Crystal	Symmetry	Case	Theory	Calculated band gap [eV]
Al2LaBaGe2	#164	-	PBEsol	0.0
Ti2HfSiO8	#35	at a pressure of 1.5 GPa	LDA	1.6